{"formula": "NiNdC2", "sg": "Amm2, No. 38", "xc": "r²SCAN", "remark": "4f moments left out", "net magnetic moment [μB per atom]": 0.00}
{"formula": "CsAu4InS4", "sg": "P-421c", "xc": "r²SCAN+rVV10", "net magnetic moment [μB per atom]": 0.00}
{"formula": "LuSeF", "sg": "Cmcm, No. 63", "xc": "r²SCAN+rVV10", "net magnetic moment [μB per atom]": 0.00}
{"formula": "Li4SiTeS3", "sg": "Pnma, No. 62", "xc": "r²SCAN", "net magnetic moment [μB per atom]": 0.00}
{"formula": "SnRuTh2Ge2", "sg": "Imm2, No. 44", "xc": "r²SCAN+rVV10", "net magnetic moment [μB per atom]": 0.00}
{"formula": "Al2Ni2Si", "sg": "P3m1, No. 156", "xc": "r²SCAN", "net magnetic moment [μB per atom]": 0.00}
{"formula": "MgNaAsO4", "sg": "Pnma, No. 62", "xc": "r²SCAN", "net magnetic moment [μB per atom]": 0.00}
{"formula": "α-Ca2P2O7", "xc": "r²SCAN", "net magnetic moment [μB per atom]": 0.00}